1. InGaZnO4 in the amorphous phase, In atom (neighbours O at 2.10, 2.12, 2.12, 2.17 and 2.18 Å; nearest metal Ga at 3.26 Å; 2.5 Å from the defect) at interstitial H (charge +1; as a hydroxyl; nearest metals Ga at 2.4 Å, Ga at 2.5 Å, In at 2.5 Å, In at 2.6 Å and Zn at 3.3 Å): r²SCAN ΔSCF (remark: not checked against measurements; a learned potential made the glass; without the cell's charged background, about 0.2 eV higher per unit of positive charge) E_B(In 3d) − ⟨E_B(In 3d, defect-free film)⟩ 0.15 eV